Calculated properties

Crystal, Space group, Case, Method, Remark, Surface formation energy [J m⁻²]
RhLiRb2H6, "P-3m1, No. 164", "(11-20) facet, slab thickness = 5.9 Å", TM, doubtful: it includes the strain energy of another functional's geometry, 0.3
HgRbF2Br, "P2_1/m, No. 11", "(110) facet, slab thickness = 15.6 Å", r2SCAN, -, 0.1
PtNa2S2, "Immm, No. 71", "(100) facet, slab thickness = 10.6 Å", rSCAN, doubtful: it includes the strain energy of another functional's geometry, 1.3
Sn2Au3Pd2, "C2/m, No. 12", "(010) facet, slab thickness = 7.0 Å", r2SCAN, doubtful: it includes the strain energy of another functional's geometry, 1.0
BaCaPt2Ga2, P-3m1, "(11-20) surface, 4.4 Å film", r2SCAN, -, 0.8
VO2, "P-1, No. 2", "(010) facet, slab thickness = 15.0 Å", r2SCAN, -, 0.6
Ca4S3, "R-3m, No. 166", "(11-20) facet, slab thickness = 9.9 Å", HSE06, doubtful: it includes the strain energy of another functional's geometry, 0.8
TaTiC, "P3m1, No. 156", "(11-20) facet, slab thickness = 7.6 Å", PBEsol, -, 3.2
Co2RhIr, "I-4m2, No. 119", "(100) facet, slab thickness = 7.2 Å", r2SCAN, -, 2.4
antifluorite Mg2C, -, "(111) facet, slab thickness = 15.7 Å", r2SCAN, -, 1.0
ordered ZnS0.25Se0.75, "P3m1, No. 156", "(11-20) facet, slab thickness = 3.9 Å", HSE06, -, 0.3
SrBa2Sb2, "P-3m1, No. 164", "(10-10) facet, slab thickness = 9.9 Å", PBEsol, -, 0.7